First-principles data

Within DFT (PBEsol), Zn at the (20-21)[1-210] symmetric tilt grain boundary of hcp Ru (one impurity atom per 0.72 nm²) (remark: the same calculation in r2SCAN missed its lab check) is found to have a min E_seg vs. substitutional solute in bulk Ru (E_seg < 0: segregation favored) of -0.74 eV.